(100) AuTlSe₂ surface [I4̄m2, No. 119], 9.2-Å-thick slab by DFT (LDA) (remark: doubtful: it includes the strain energy of another functional's geometry) -> surface energy σ 0.18 J m-2
(101̄0) hcp nickel surface, 12.9-Å-thick slab by DFT-PBE -> surface energy σ 1.97 J m-2; vs lab value: Ni (Fm-3m): mean surface energy = 1.86 J/m² (in ultra high vacuum or helium)
(100) CaCo₂As₂ surface [I4/mmm, No. 139], 8.0-Å-thick slab by DFT (LDA) (remark: doubtful: it includes the strain energy of another functional's geometry) -> surface energy σ 1.31 J m-2
(110) InLiO surface [P4/mmm, No. 123], 10.7-Å-thick slab by DFT-PBEsol (remark: doubtful: it includes the strain energy of another functional's geometry) -> surface energy σ 0.54 J m-2
(010) InAlN₂ surface [Pna2₁, No. 33], 6.6-Å-thick slab by DFT-r2SCAN (remark: doubtful: it includes the strain energy of another functional's geometry) -> surface energy σ 1.94 J m-2
(110) L10 NiFe surface [P4/mmm, No. 123], 5.2-Å-thick slab by DFT-PBEsol -> surface energy σ 2.78 J m-2
TiNbRu2 [Fm-3m], (110) surface, 6.6 Å film by DFT-PBEsol -> surface energy σ 2.45 J m-2
(100) PtNiGeSi surface [Pmn2₁, No. 31], 3.6-Å-thick slab by DFT-r2SCAN (remark: doubtful: it includes the strain energy of another functional's geometry) -> surface energy σ 1.23 J m-2